Simulation summary

Calculations on ordered In0.25Al0.125Ga0.625As0.75Sb0.25 (Pm) (dopants close together) with GGA-PBEsol yield a calculated energy gap between occupied and unoccupied states of 0.000 eV. With r2SCAN+D3(BJ)-ATM, we obtain for a neutral As interstitial (As_i) in Ga7P3As3Sb (Cm) (42-site supercell) a calculated energy gap between occupied and unoccupied states of 0.000 eV. Calculations on a neutral Zr interstitial in ZrVAt6 (P-31m) (24-atom cell) with MGGAC yield a calculated energy gap between occupied and unoccupied states of 0.000 eV. Calculations on a Cr-on-Al substitution (Cr_Al) in intermetallic Ti3Al (P63/mmc) (sublattice concentration 1/6) with r²SCAN (remark: doubtful: the moment doesn't fit the electron count, so bands are partly filled on this k-mesh) yield a calculated energy gap between occupied and unoccupied states of 0.000 eV.